Simulation summary

compound, symmetry, functional, result
V-phase Sc2AlSi2 (201), -, r2SCAN+rVV10, γ_surf 1.55 J m-2
hafnium gallium nitride (Hf3GaN), "Cmcm, No. 63", r2SCAN, G-modulus 105 GPa; Young's modulus (Y) 261 GPa
potassium titanium niobium oxide (KTiNbO5), "Pnma, No. 62", r2SCAN+rVV10, volume 13.8 Å³/atom
cesium chromium fluoride (Cs2CrF5), "P4/mmm, No. 123", HSE06, birefringence at 193 nm from the HSE06 band structure 0.010; index of refraction at λ = 193 nm (HSE06) 1.60